First-principles data

At the rev-vdW-DF2 level, the band of the symmetric C-H stretch of CH3 bonded to Ge (one mode per cell) at the reacting site after the step GeH3CH3(g) → GeH2CH3* + H* (at the two atoms of one dimer (bare Si and bare Si)) on (2×1) reconstruction of clean Si(001) (slab model with a cell area of 2.4 nm²) (remark: not checked against measurements; the product may have lower forms) shows an out-of-plane IR intensity per cell of 0.0 km/mol.

At the PBEsol level, the band of the bend of OH bonded to Hf and Si (mixed with the Si-O stretch of OH bonded to Si; bend of OH bonded to Si; the higher in wavenumber of 2 such; 2 modes per cell) at the reacting site before the step Hf-O-H* + AlMe3 → Hf-O-AlMe2* + CH4 (earlier: HfCl4 binds at O-H and loses Cl as HCl, then H2O replaces the grafted group's Cl with OH, releasing HCl (three times)) on hydroxylated α-cristobalite SiO2(101) (single silanols, 4.9 OH/nm²) (slab model with a cell area of 1.6 nm²) (remark: not checked against measurements; rough, from few k-points) shows an infrared intensity per cell, sum of the two in-plane polarizations of 440 km/mol.

According to PBEsol, the band of the symmetric N-H stretch of weakly hydrogen-bonded NH2 bonded to Si (one mode per cell) at the reacting site after the step N-H* + Ru(EtCp)(dmpd) → N-Ru(EtCp)* + Hdmpd (dmpd = 2,4-dimethylpentadienyl) on β-Si3N4(0001) with surface densities of 6.0 nm⁻² for NH2 and 6.0 nm⁻² for NH (slab model with a cell area of 1.5 nm²) (remark: not checked against measurements; the product may have lower forms) has an out-of-plane IR intensity per cell of 16 km/mol.

According to PBEsol, the band of the Ga-O stretch of OH bonded to two Ga (mixed with the In-O stretch of OH bonded to Ga and In; the lower in wavenumber of 2 such; one mode per cell) at the reacting site after the step O-GaMe2* + H2O → O-GaMe(OH)* + CH4 (earlier: GaMe3 binds at O-H and loses Me as CH4) on amorphous InGaZnO4 with a surface OH density of 6.9 nm⁻² (slab model with a cell area of 1.2 nm²) (remark: not checked against measurements; one small patch, and a learned potential made the glass; the product may have lower forms; less sure, as it couples to atoms that were held; rough, from few k-points) has an infrared intensity per cell, sum of the two in-plane polarizations of 53 km/mol.